With r2SCAN+SOC, we obtain for the (101) surface of PdTl2 (I4/mcm) (10.9 Å film) a workfunction of 3.99 eV.

With DFT (PBEsol), we obtain for the (112̄0) surface plane of MoN₂ (molybdenum dinitride) (#187) (5.8 Å film) a workfunction of 3.54 eV.